Calculated properties

Ba3ScPt4 (space group P4/mmm)
functional: LDA (VWN)
calculated band-gap energy: 0.0 eV

Na2CdSiSe4 (space group I-42m)
functional: PET-MAD-S 1.6 (machine-learned potential)
formation energy: -0.9 eV atom⁻¹

PtMo2Se2Te4 (space group P-6m2)
functional: r2SCAN+rVV10
unit-cell edge length a: 3.557 Å
lattice parameter c: 20.84 Å
density: 7.675 g/cm3
average nearest-neighbour interatomic distance: 2.666 Å

IrCoSi (space group P4/nmm)
functional: DFT-HSE06
density of states within about 0.2 eV of the Fermi energy: 0.390 states/eV per atom

K3NaAu2As2 (space group Pm), at 8 GPa
functional: DFT-HSE06
unit-cell edge length a: 5.685 Å
lattice parameter b: 5.641 Å
lattice parameter c: 5.929 Å
density: 6.127 g/cm3
average nearest-neighbour interatomic distance: 2.771 Å
shortest As nearest-neighbour distance: 2.471 Å

InGaAlSe3 (space group Cm)
functional: PET-OMat-S+D3(BJ) (machine-learned potential)
remark: without LO-TO splitting
maximum zone-center phonon frequency (no LO-TO splitting): 385 cm-1

CsKI2O6 (space group Pm), (001) plane strained biaxially by +0.75%
functional: DFT-HSE06
volume: 20 A^3/atom

Ag13In3 (space group Amm2), +2% uniaxial strain along [100]
functional: DFT-r2SCAN
maximum first-shell In–neighbour separation r_max: 3.159 Å
mean transverse normal strain: -0.847 %

U2CoPtPb (space group Pmc21)
functional: DFT (LDA)
total magnetic moment per atom: 0.5 μB per atom

Cd2BiSbO6 (space group R-3)
functional: DFT-PBEsol
formation energy: -1.3 eV atom⁻¹

Nb2W4Mo3 (space group P-3m1)
functional: DFT-r2SCAN
volume: 16 A^3/atom

Hf3TiO8 (space group P-4m2)
functional: DFT-PBEsol
calculated band-gap energy: 2.3 eV